optB88-vdW//rev-vdW-DF2 predicts that the elementary step N2H4* → NH2NH* + H* on CO-covered Mo(321) with 9.0 preadsorbed CO per nm² (A = 1.11 nm²) (remark: the same calculation in rev-vdW-DF2 missed its lab check on clean surfaces' barriers; the layer has a lower arrangement that the search missed; counts from the reactant's rearranged layer; the search may have missed a lower arrangement of the layer; any barrier to entering the layer is left out) has an E_TS relative to the gas-phase reactant of -1.07 eV.
RPBE//rev-vdW-DF2 gives CH3OH(ad) → CH2OH(ad) + H(ad) on Cp/Ir(111) (Cp precoverage 1.9 × 10¹⁴ cm⁻²) (A = 1.61 nm²) (remark: the layer has a lower arrangement that the search missed; any barrier to entering the layer is left out) an E_TS relative to the gas-phase reactant of 0.99 eV.
r2SCAN+rVV10//rev-vdW-DF2 gives Cl loss from Nb(CH3)3Cl2* to give Nb(CH3)3Cl* and Cl* on the Si-terminated (10-12) facet of NbSi2 already carrying 13.7 Si adatoms per nm² (A = 1.53 nm²) (remark: the same calculation in rev-vdW-DF2 missed its lab check on clean surfaces' barriers; the layer has a lower arrangement that the search missed; the barrier may be too high, as the path starts above the reactants' lowest state) an E_TS relative to the gas-phase reactant of -0.14 eV and a transition-state energy relative to that on the clean surface, both referenced to the gas phase of 1.28 eV.
rev-vdW-DF2 gives the reaction Rh(EtCp)(cod)* → Rh(cod)* + (EtCp)* on Rh(111) precovered with 7.6 O per nm² (1.57 nm² cell, cod: 1,5-cyclooctadiene) (remark: this method missed its lab check on clean surfaces' barriers; the layer has a lower arrangement that the search missed; the layer rearranges into a higher form than its reference, and a lower one may exist; the search may have missed a lower arrangement of the layer; any barrier to entering the layer is left out; the saddle is mainly another motion than the bond's breaking) an E_TS relative to the gas-phase reactant of -0.10 eV.
optB88-vdW//rev-vdW-DF2 predicts that the CH3CH(CH3)OH* → CH3CH(CH2)OH* + H* step on ruthenium(0001) carrying 1.9 preadsorbed 1,3-cyclohexadiene (chd) molecules per nm² (1.59 nm² cell, chd: 1,3-cyclohexadiene) (remark: the same calculation in rev-vdW-DF2 missed its lab check on clean surfaces' barriers; any barrier to entering the layer is left out) has an E_TS relative to the gas-phase reactant of -0.04 eV.
r2SCAN+rVV10//rev-vdW-DF2 gives the reaction Ni(tmeda)Cl2* → Ni(tmeda)Cl* + Cl* on Ni/Si-terminated NiSi(111) precovered with 2.6 H per nm² (1.54 nm² cell, tmeda: tetramethylethylenediamine) (remark: the same calculation in rev-vdW-DF2 missed its lab check on clean surfaces' barriers; any barrier to entering the layer is left out; may be bound too weakly, as this method favours another spin) an E_TS relative to the gas-phase reactant of -1.52 eV.
RPBE//rev-vdW-DF2 gives the SiH2Cl2* → SiH2Cl* + Cl* elementary reaction on Si-terminated CoSi2 ((111) facet) with an Cl precoverage of 9.0 per nm² (A = 1.12 nm²) (remark: the barrier may be too high, as the path starts above the reactants' lowest state; may include a further rebuilding of the surface) an E_TS relative to the gas-phase reactant of 5.25 eV.
rev-vdW-DF2 gives the transfer of one chlorine atom from Al(CH3)2Cl* to the surface, leaving Al(CH3)2*, on I-modified Al3Sc(111) (Al/Sc-terminated, 5.2 preadsorbed I/nm²) (A = 1.16 nm²) (remark: this method missed its lab check on clean surfaces' barriers; the saddle has no imaginary mode on a rigid slab; any barrier to entering the layer is left out) an E_TS relative to the gas-phase reactant of -0.47 eV.
optB88-vdW//rev-vdW-DF2 predicts that the reaction Al(EtCp)I2* → AlI2* + (EtCp)* on Al-terminated Ni2Al3(10-11) (remark: the same calculation in rev-vdW-DF2 missed its lab check) has an E_TS relative to the gas-phase reactant of -2.41 eV.
r2SCAN+rVV10//rev-vdW-DF2 gives the reaction Al(CH3)3* → Al(CH3)2* + CH3* on Al-terminated γ-TiAl(110) precovered with 8.8 Cl per nm² (A = 1.37 nm²) (remark: the same calculation in rev-vdW-DF2 missed its lab check on clean surfaces' barriers; the layer has a lower arrangement that the search missed; the surface itself rearranges; counts from the reactant's rearranged layer; the search may have missed a lower arrangement of the layer; may include a further rebuilding of the surface; the layer is metastable; any barrier to entering the layer is left out; the slab's lower magnetic state isn't used) an E_TS relative to the gas-phase reactant of -0.33 eV.
optB88-vdW//rev-vdW-DF2 predicts that the reaction Cu(P(CH3)3)(Cp)* → Cu(cyclo[CCHCHCHCH])(P(CH3)3)* + H* on Al-terminated θ-CuAl2(001) precovered with 2.7 CH3CH(CH2)CH3 per nm² (A = 1.83 nm²) (remark: the same calculation in rev-vdW-DF2 missed its lab check on clean surfaces' barriers; the barrier may be far too high, as the path may not begin at the reactant's lowest pose; the surface itself rearranges; the search may have missed a lower arrangement of the layer) has an E_TS relative to the gas-phase reactant of -1.19 eV and a transition-state energy relative to that on the clean surface, both referenced to the gas phase of -0.34 eV.
RPBE//rev-vdW-DF2 predicts that Si3H8* splitting into SiH3SiH2* and SiH3* on the (112) facet of tetragonal WSi2, Si-terminated, with 8.0 Cl per nm² preadsorbed (A = 1.24 nm²) (remark: the layer has a lower arrangement that the search missed; the surface itself rearranges; counts from the reactant's rearranged layer; the top may be too high, as its layer is in a higher form than the reactant's; may include a further rebuilding of the surface) has an E_TS relative to the gas-phase reactant of 3.79 eV and a transition-state energy relative to that on the clean surface, both referenced to the gas phase of 2.78 eV.
rev-vdW-DF2 gives the elementary step Al(CH3)2Cl* → Al(CH3)Cl* + CH3* over the Al termination of Al3Ti(110) in the presence of preadsorbed bromine (8.6 atoms/nm²) (A = 1.4 nm²) (remark: this method missed its lab check on clean surfaces' barriers; the layer has a lower arrangement that the search missed; counts from the reactant's rearranged layer; the top may be too high, as its layer is in a higher form than the reactant's; may include a further rebuilding of the surface; a lower path, on which other bonds change too, may exist; only an estimate, as no saddle converged) an E_TS relative to the gas-phase reactant of 4.00 eV.
rev-vdW-DF2 predicts that H transfer from adsorbed SiH2I2 to the surface, leaving adsorbed SiHI2, on Si-terminated C54-TiSi2(111) already bearing 10.3 CH3 per square nanometer (A = 1.36 nm²) (remark: this method missed its lab check on clean surfaces' barriers; the layer has a lower arrangement that the search missed; the surface itself rearranges; counts from the reactant's rearranged layer; may include a further rebuilding of the surface; the barrier may be too low, as DFT didn't follow the whole path) has an E_TS relative to the gas-phase reactant of 0.98 eV.
r2SCAN+rVV10//rev-vdW-DF2 gives O loss from MoOCl4* to give MoCl4* and O* on the Si-terminated (110) facet of Mo3Si already carrying 8.9 Si adatoms per nm² (A = 1.35 nm²) (remark: the same calculation in rev-vdW-DF2 missed its lab check on clean surfaces' barriers; the surface itself rearranges; only an estimate, as no saddle converged) an E_TS relative to the gas-phase reactant of -1.31 eV.
rev-vdW-DF2 gives the reaction Al(CH3)2Cl* → Al(CH3)2* + Cl* on Al-terminated RuAl(100) precovered with 2.5 acac per nm² (1.61 nm² cell, acac: acetylacetonate) (remark: this method missed its lab check on clean surfaces' barriers; the saddle has no imaginary mode on a rigid slab; any barrier to entering the layer is left out) an E_TS relative to the gas-phase reactant of -0.77 eV.
rev-vdW-DF2 predicts that the reaction Ni(dmap)2* → Ni(dmap)* + dmap* on Al/Ni-terminated NiAl(110) precovered with 1.8 dmap per nm² (1.64 nm² cell, dmap: 1-dimethylamino-2-propoxide) (remark: this method missed its lab check on clean surfaces' barriers; the layer rearranges into a higher form than its reference, and a lower one may exist; the search may have missed a lower arrangement of the layer; any barrier to entering the layer is left out; DFT didn't follow the whole path) has an E_TS relative to the gas-phase reactant of 0.26 eV.
RPBE//rev-vdW-DF2 predicts that the SiHCl3* → SiCl3* + H* step on Co/Si-terminated CoSi(100) carrying 1.3 preadsorbed N,N'-diisopropylacetamidinate (iPr-amd) ligands per nm² (1.56 nm² cell, iPr-amd: N,N'-diisopropylacetamidinate) (remark: any barrier to entering the layer is left out) has an E_TS relative to the gas-phase reactant of 1.60 eV.
optB88-vdW//rev-vdW-DF2 predicts that the reaction SiH3CH3* → CH3* + SiH3* on Si-terminated PtSi(011) (axes b < a < c) precovered with 4.4 PF3 per nm² (1.58 nm² cell) (remark: the same calculation in rev-vdW-DF2 missed its lab check on clean surfaces' barriers; counts from the reactant's rearranged layer; the search may have missed a lower arrangement of the layer) has an E_TS relative to the gas-phase reactant of 0.88 eV and a transition-state energy relative to that on the clean surface, both referenced to the gas phase of -0.06 eV.